Computed values

crystal  symmetry  system  observed  theory  remark  result
HfIr$_{2}$Ga  I4/mmm  -  -  WC  -  average DOS within approximately ±0.2 eV of the Fermi level 0.223 states/eV per atom; average band velocity magnitude at E$_{F}$ 8.771 10⁵ m/s
TiRuAgPt  Pmmm  -  -  GGA-PBEsol  doubtful: the cell's symmetry or starting geometry may have kept it from a lower structure  λ$_{e}$-ph 0.593; electron mean free path (EMFP) at 300 K 3.513 nm
K$_{2}$InH$_{5}$  P4/mmm  -  -  BLYP  doubtful: it includes the strain energy of another functional's geometry  formation enthalpy -0.04 eV atom⁻¹
TiMoGeC$_{3}$  P3m1  +1.6% (0001) biaxial strain  -  LAK  -  average DOS within approximately ±0.4 eV of the Fermi level 0.168 states/eV per atom
CdScSe$_{2}$  R$\bar{3}$m  -  -  PET-OMat-S (machine-learned potential)  -  average volume per atom 23.5 Å^3/atom
Co$_{3}$InAl$_{2}$  P4/mmm  -  -  MACE-MPA-0 (machine-learned potential)  -  formation enthalpy -0.32 eV atom⁻¹
Ca$_{2}$MgN$_{2}$  C2/m  -  -  HSE  -  length of lattice vector a 11.47 Å; unit cell dimension b 4.818 Å; c lattice constant 7.390 Å; mass per unit volume 2.516 g cm⁻³; avg. NN distance r$_{NN}$ 2.166 Å; cell angle beta (conventional cell) 121.1 °
In6PAs4Sb  P3m1  -  -  GGA-PBEsol  -  formation enthalpy -0.15 eV atom⁻¹
SrAuZn$_{2}$Ga  Imm2  -  -  HSE12+SOC  -  average DOS within approximately ±0.2 eV of the Fermi level 0.392 states/eV per atom
ordered RuGe$_{0.5}$Sn$_{0.5}$  P4/mmm  -  -  SCAN+rVV10  -  average DOS within approximately ±0.2 eV of the Fermi level 0.206 states/eV per atom; average band velocity magnitude at E$_{F}$ 6.553 10⁵ m/s
Cs$_{3}$TaO$_{2}$S$_{2}$  Imm2  under an applied pressure of 0.5 GPa  -  r²SCAN  -  lowest ω$_{opt}$(Γ) (< 0 if imaginary) -72.25 cm-1; average electronic part of the relative permittivity 2.997; zero-frequency electronic refractive index (directional average) 1.731
Sc$_{4}$TiC$_{4}$  I4/m  -  -  MACE-MPA-0 (machine-learned potential)  -  average volume per atom 13.7 Å^3/atom
akimotoite (MgSiO3)  R-3  +4.5% uniaxial strain along [0001]  unstrained MgSiO3 (akimotoite, R-3): density 3.8 g/cm³; unstrained MgSiO3 (ilmenite type, R-3): a = 4.728, c = 13.559 Å  r²SCAN  -  length of lattice vector a 4.708 Å; c lattice constant 14.14 Å; mass per unit volume 3.685 g cm⁻³; avg. NN distance r$_{NN}$ 1.821 Å; shortest Si–neighbor distance in the first coordination shell 1.774 Å; maximum first-shell Si–neighbour separation r$_{max}$ 1.828 Å
CuGaSeS  Cc  -  -  r²SCAN  -  bulk elastic modulus 77 GPa
PdAuCuIn  Pmmm  -  -  GGA-PBEsol  -  average DOS within approximately ±0.2 eV of the Fermi level 0.363 states/eV per atom; average band velocity magnitude at E$_{F}$ 7.639 10⁵ m/s; polycrystalline shear modulus in the Voigt-Reuss-Hill approximation 41.80 GPa; E$_{Hill}$ 115.0 GPa; Drude plasma energy ħω_p averaged over directions 7.021 eV; bulk resistivity × MFP, directional mean 9.983 10⁻¹⁶ Ω m²
MgCdSn2P4  I-4  -  -  r²SCAN  -  electron effective mass m* 0.12 m0
SnGe$_{4}$Se$_{4}$Te  R3m  -  -  SevenNet-l3i5 (machine-learned potential)  -  polycrystalline shear modulus in the Voigt-Reuss-Hill approximation 15.62 GPa; E$_{Hill}$ 40.95 GPa; elastic tensor component C$_{11}$ 76.10 GPa; elastic tensor component C$_{12}$ 27.84 GPa; elastic tensor component C$_{13}$ 27.31 GPa; elastic tensor component C$_{33}$ 34.60 GPa
Ni$_{2}$MoWGe$_{4}$Si$_{4}$  C222  -  -  LAK  doubtful: it includes the strain energy of another functional's geometry  formation enthalpy 0.31 eV atom⁻¹
L12 TiRh$_{3}$  -  +3% uniaxial strain parallel to [001]  -  rMS-RPBEl  -  average DOS within approximately ±0.2 eV of the Fermi level 0.873 states/eV per atom; average band velocity magnitude at E$_{F}$ 4.115 10⁵ m/s; strain energy per atom 9.416 meV/atom; σ$_{uniaxial}$ (tensile > 0) 7.661 GPa
ordered Na$_{1.75}$Li$_{0.25}$O  Imm2  -  -  HSE  -  calculated energy gap 2.53 eV
MoSSe  Cm  +2.25% biaxial strain in the (100) plane  -  GW (G₀W₀@r2SCAN)  -  calculated direct gap E$_{g}$,dir 1.635 eV
NaAsS$_{2}$  C2/c  -  -  GGA-PBEsol  -  formation enthalpy -0.61 eV atom⁻¹
Y$_{2}$TiNbGe$_{2}$  P$\bar{4}$m2  -  -  GGA-PBEsol  -  formation enthalpy -0.74 eV atom⁻¹
CrAg$_{3}$Se$_{4}$  P$\bar{4}$3m  -  -  TASK  -  magnetic moment per atom 0.13 Bohr magnetons per atom